Calculated properties

According to r²SCAN+rVV10, OH on clean sphalerite-structure ZnS(110) (0.82 intact molecules per nm²) (remark: the gap nearly closes, so it's sensitive to the cell and method) has a shortest bond from adsorbate O to surface Zn of 2.00 Å, a shortest hydrogen bond (O-H···S, from the adsorbate's H to the acceptor) of 2.36 Å and a largest change in O-H bond length on adsorption of -0.003 Å.